IrSr₂, (110) thin film, around 8 Å in thickness / rev-vdW-DF2 / density of states within about 0.2 eV of the Fermi level 0.873 states/eV per atom
CrTiC(112̄0) surface (space group R3m), film thickness 7.4 Å / HSE06 / work function 3.32 eV
In5NP3As (space group Cm), (010) surface, 8.1 Å film / MS1 (remark: doubtful: it includes the strain energy of another functional's geometry) / surface energy 0.57 J/m²
ZnCuLaMg(110) surface (space group F4̄3m), film thickness 9.7 Å / HISS / density of states within about 0.2 eV of the Fermi level 0.436 states/eV per atom